Calculations on 4H-SiC (P63mc) with Ti on 2.78% of the C sites (1.3×10²¹ cm⁻³) (periodic array of neutral dopants, site beside 4 Si (quasi-cubic), at the undoped r2SCAN lattice, site symmetry m, no spin-orbit coupling) with LAK on r²SCAN geometries (remark: not checked against measurements) yield a calculated mean energy of the third-lowest impurity band in the gap (above the valence band edge) of 2.02 eV, a calculated bottom of the third-lowest impurity band in the gap (above the valence band edge) of 1.82 eV, a calculated top of the third-lowest impurity band in the gap (above the valence band edge) of 2.13 eV, a filling of the third-lowest impurity band in the gap of 100 %, a share on Ti of the third-lowest impurity band in the gap of 48 % and a share on Ti's neighbors of the third-lowest impurity band in the gap of 24 %.